r2SCAN+rVV10//rev-vdW-DF2 predicts that the dissociation SiH₂I₂* → SiH₂I* + I* on the Ni-terminated δ-Ni₂Si(100) surface (axis setting b < a < c) precovered with 22.9 Ni atoms per nm² (slab cell with a surface area of 1.05 nm²) (remark: the same calculation in rev-vdW-DF2 missed its lab check on clean surfaces' barriers; may include the slab's own magnetism; the saddle is mainly another motion than the bond's breaking; further bonds break past the saddle) has an energy of the transition state relative to the gas-phase reactant of -1.53 eV.
r2SCAN+rVV10 gives a single Nb adatom on Cu(100) an energy change on exchange with a surface atom of -1.002 eV.
LAK on r2SCAN geometries predicts that a Ga atom (bonded to 4 O; 3.95 Å from the defect) at an O vacancy holding one H (charge -1; as H on metal; the missing O was bonded to 1 Ga and 3 Zn; nearest metals Zn at 1.3 Å, Ga at 1.7 Å, Zn at 2.0 Å, Zn at 2.1 Å and Zn at 3.2 Å) in amorphous gallium-zinc oxide (1:2 Ga:Zn) (remark: such values missed their lab check; a learned potential made the glass; it may ionize in a larger cell; metals trap two of the electrons, and in HSE06 such forms are almost never as stable as charge +1) has a quadrupole coupling C_Q of ⁷¹Ga of 15.8 MHz.
ωB97M-V//ωB97X-D3(BJ) gives gaseous IrCp(NCMe)⁺ (rearranged, cation of: (acetonitrile)(cyclopentadienyl)iridium) a ground-state spin multiplicity of 2.
PBEsol at r2SCAN's lattice predicts that the C-H pair (C_B–Hᵢ) in cubic BN (net charge -2, C1 with pseudo-Cs symmetry) has a bond length H-C (at the defect) of 1.050 Å.
PBEsol on HSE06 geometries gives the Ga-N pair (Ga_Hf–N_O) in hafnium zirconium oxide (HfZrO₄) (space group Pc) (polar orthorhombic phase, Hf and Zr in alternate (001) planes, charge -1, spin 1/2, on the O site with 2 Hf and 1 Zr at a mean 2.11 Å, about C1 symmetry, nucleus: Zr with 6 O at 2.02 to 2.31 Å and 1 N at 2.25 Å, 2.25 Å from the atom with the most spin) (remark: this charge is never the stable one; the isotropic part is numerically unsure by about 3 MHz; the isotropic part lacks core polarization) an isotropic ⁹¹Zr hyperfine coupling a of 7.41 MHz.
LC-ωPBE-D3(BJ)/SMD//B3LYP-D4 predicts that the aqueous cleavage of the Si-N bond of Si(NH2)2(OH)-NH2 (a cluster model of silicon nitride) by H2F3⁻ (3 further explicit waters, etchant at 1 mol/L, associative path) (remark: this method missed its lab check; ωB97M-V's Si-N barriers are far below those from measured etch rates) has a Gibbs energy barrier at 25 °C (largest rise from the reactants or any minimum reached first, even off the path) of 36.1 kJ/mol and a log10 of the Eyring rate per bond in s⁻¹ (25 °C, 1 mol/L of etchant) of 6.5.
RPBE ΔSCF on r2SCAN+rVV10 geometries gives a Ru atom (bonded to 3 Ti of the surface) of reacted RuO4 (split into Ru (on Ti) and 4 × O (on Ti)) on bare TiN(111), ending in Ti (at a coverage of 1.08/nm²) (remark: not checked against measurements; other products may be lower; less sure for a transition metal in a compound) a core-level Ru 3d5/2 binding-energy shift (relative to Ru bonded to 4 O in gaseous RuO4, after adding the adsorbate-free surface's work function) of -11.55 eV.
r2SCAN+rVV10 on rev-vdW-DF2 geometries predicts that an ordered monolayer of the sulfonic acid C4H10O3S (R-SO3H → RSO3* + H*, R = butyl, H* on a surface anion) on bare tetragonal SrTiO3(001), TiO2-ended (3.3 molecules per nm², 1 per cell) (remark: not checked against measurements) has a reaction energy per molecule (from the uncoated surface and the gas, negative if favourable) of -3.32 eV.
r2SCAN+rVV10 predicts that the etch step (*N)2SiF2 + HCl(g) → (*N)SiClF2 + *NH (HCl breaking the Si-N back bond; once the site has reacted with 1 HF; the site also has a dative bond to *NH2) on (0001) surface of β-Si₃N₄ terminated by F (6.0 nm⁻²) and NH (6.0 nm⁻²) (A_cell = 1.50 nm²) (remark: this method missed its lab check on barriers; other bonds change too) has a reverse barrier of 2.95 eV.
r2SCAN+rVV10 gives a surface Zn atom (bonded to F and 2 O, and to Cl of the adsorbate; 1.0 Å below the adsorbate-free surface's top heavy atom) beside reacted BCl3 (split into BCl2 (on O) and Cl (on Zn)) on wurtzite ZnO(101̄0) fluorinated to 11.9 F/nm² (at a coverage of 0.75/nm²) (remark: the surface is metastable, as it has a lower form; other products may be lower) a bond length Zn-F of 1.92 Å, a shortest bond length Zn-O of 2.02 Å, a longest bond length Zn-O of 2.11 Å and a bond length Zn-Cl (to the adsorbate) of 2.22 Å.
DFT (r2SCAN) gives an O atom (bonded to 2 In and 2 Zn; 2.62 Å from the defect) at an O vacancy with one H 3.4 Å away (charge -1; as H on metal; the missing O was bonded to 3 In and 1 Zn; the metals nearest to the vacant site are Zn at 1.6 Å, In at 1.9 Å, In at 1.9 Å, In at 2.8 Å and In at 3.4 Å) in amorphous indium-zinc oxide (1:1 In:Zn) (remark: such values missed their lab check; a learned potential made the glass; it may ionize in a larger cell; metals trap two of the electrons, and in HSE06 such forms are almost never as stable as charge +1) a quadrupole coupling C_Q of ¹⁷O of 2.04 MHz and a field-gradient asymmetry η of 0.84.